First-principles data

Task: estimate the DFT (PBEsol) result for tetragonal PdTi₂Si₂(100) surface (P4/mbm, #127) (6.2 Å thick).
Answer: surface energy σ 2.28 J/m2

Task: estimate the HSE06 hybrid DFT result for a neutral Ge vacancy in FeNi2GeO6 (R3) (40-atom cell).
Answer: density of states within about 0.4 eV of the Fermi energy 0.038 states/eV per atom, spin polarization near EF 99.89 %, net spin magnetic moment per cell 28 μB and maximum atom-resolved spin moment 4.145 μB

Task: estimate the optB88-vdW result for cubic VNb₃(110) surface (Fm-3m, #225) (9.1 Å thick).
Answer: computed bandgap 0.00 eV

Q: What does r2SCAN meta-GGA give for the point defect Ge_O (site 5 of 5) in beta-V₂O₅ (1 of 20 replaced)?
A: The net spin magnetic moment per cell is 4 μB.

Q: What does r2SCAN meta-GGA give for the (001) surface of Mg6Ga5Al (Immm) (12.8 Å film)?
A: The surface energy σ is 0.71 J/m2.

Task: estimate the r2SCAN0+SOC result for the point defect Ru_Sn in tetragonal SnZnCu₂S₄ (I-42m, #121) (1 of 4 replaced).
Answer: computed largest gap near EF 1.934 eV and computed energy gap between occupied and unoccupied states 1.934 eV

Q: What does DFT (PBEsol) give for the neutral point defect Oᵢ in rhombohedral AlGa₂InO₆ (R-3, #148) (40-atom cell, μi = μi(pure element)) (remark: doubtful: the cells may differ in a second way, such as a distortion that only some of them made, so their differences needn't come from the stated change)?
A: The energy of formation is 1.74 eV.

Task: estimate the HSE06 hybrid DFT result for Cd2SPo (I-42d).
Answer: average volume per atom 31.3 Å³/atom

Task: estimate the mBEEF result for Se substituting for Te (3-fold site) in Sb4Te3 (R-3m) (16.7% Se).
Answer: computed energy gap between occupied and unoccupied states 0.000 eV

Task: estimate the SCAN+rVV10 result for the point defect Pb_Zr in B1 ZrC (1 of 16 replaced).
Answer: density of states within about 0.4 eV of the Fermi energy 0.199 states/eV per atom

Task: estimate the PET-OMat-S (machine-learned potential) result for the (100) surface of Ta2NbW2Mo4 (C2/m) (6.4 Å film).
Answer: surface energy σ 3.14 J/m2

Task: estimate the r2SCAN meta-GGA result for the (10-11) surface of Ta5Ni8 (R-3m) (4.1 Å film).
Answer: electron work function 4.60 eV

Task: estimate the DFT-LDA result for a neutral Ta vacancy in TaMoIr2 (P4/mmm) (32-atom cell).
Answer: density of states within about 0.4 eV of the Fermi energy 0.879 states/eV per atom

Q: What does r2SCAN meta-GGA give for the point defect K_Sr (9-fold site) in orthorhombic ZnAg₂Sr₅ (Fmmm, #69) (1 of 20 replaced)?
A: The density of states within about 0.4 eV of the Fermi energy is 0.717 states/eV per atom.

Task: estimate the HISS result for Ag7In3 (C2/m).
Answer: computed bandgap 0.00 eV

Q: What does MS1 give for the point defect La_Zr in rhombohedral Zr₂Al₄C₅ (R-3m, #166) (1 of 8 replaced) (remark: doubtful: it includes the strain energy of another functional's geometry)?
A: The substitutional energy is 3.70 eV.

Q: What does DFT (PBEsol) give for rhombohedral SnAu₂Sb(11-20) surface (R3m, #160) (6.2 Å thick)?
A: The density of states within about 0.2 eV of the Fermi energy is 0.510 states/eV per atom.

Task: estimate the HSE12s+SOC result for the (10-11) surface of OsTlO3 (R-3) (9.0 Å film).
Answer: electron affinity χ 3.75 eV

Q: What does OFR2 give for the neutral point defect Bᵢ in cubic AuLaCaGe (F-43m, #216) (supercell of 32 atoms)?
A: The density of states within about 0.4 eV of the Fermi energy is 0.381 states/eV per atom.

Task: estimate the r2SCAN meta-GGA result for orthorhombic CoVGe(010) surface (Pnma, #62) (3.6 Å thick).
Answer: electron work function 4.71 eV

Q: What does r2SCAN meta-GGA give for a neutral Mg-on-Zn antisite (site 1 of 3) in MgZn3SSe3 (Cm) (32-atom cell)?
A: The mean outward relaxation of the nearest neighbours around the defect is 0.072 Å and the max. displacement of host atoms is 0.091 Å.

Task: estimate the vdW-DF3-opt2 result for the (110) surface of SrBiF5 (C2/c) (8.4 Å film).
Answer: valence band maximum below the vacuum level 7.31 eV

Task: estimate the r2SCAN-L result for the (100) surface of MgAl2GeN4 (I-42m) (11.3 Å film) (remark: doubtful: it includes the strain energy of another functional's geometry).
Answer: surface energy σ 3.71 J/m2

Task: estimate the r2SCAN meta-GGA result for a neutral O interstitial in Ca2Pd6Sn (P-3) (27-atom cell).
Answer: max. displacement of host atoms 0.159 Å

Task: estimate the OFR2 result for the neutral point defect V_Ba (site 1 of 2) in trigonal Fe₂ScBa₃O₉ (P-3m1, #164) (30-atom cell, μi = μi(pure element)) (remark: doubtful: it includes the strain energy of another functional's geometry).
Answer: energy of formation 8.48 eV

Task: estimate the r2SCAN meta-GGA result for Cs2Te3 (Cmc21).
Answer: formation energy -0.92 eV atom⁻¹

Task: estimate the PET-OMAD-S (machine-learned potential) result for monoclinic Mo₅Nb(010) surface (C2/m, #12) (8.9 Å thick).
Answer: surface energy σ 2.90 J/m2

Q: What does MVS give for monoclinic Ir₂Ca₃B(100) surface (C2/c, #15) (13.4 Å thick)?
A: The density of states within about 0.2 eV of the Fermi energy is 0.456 states/eV per atom.

Task: estimate the HSE06 hybrid DFT result for hexagonal Sn₃NiPd₂La₃(10-10) surface (P-62m, #189) (19.7 Å thick).
Answer: density of states within about 0.2 eV of the Fermi energy 0.333 states/eV per atom

Q: What does r2SCAN meta-GGA give for the point defect Au_Mg in hexagonal InTi₄MgC₂ (P-6m2, #187) (1 of 4 replaced)?
A: The unit-cell edge length a is 3.101 Å, the c-axis lattice parameter is 14.42 Å, the average distance from the impurity site to the 12 nearest atoms is 3.085 Å and the change in cell volume per atom is -1.771 %.

Task: estimate the r2SCAN meta-GGA result for tetragonal SrS₃ (P-42₁m, #113).
Answer: mh* (harmonic average over directions) 1.312 m₀

Q: What does DFT (PBEsol) give for hexagonal SnMn₃(10-10) surface (P6₃/mmc, #194) (4.6 Å thick) (remark: doubtful)?
A: The surface energy σ is 1.14 J/m2.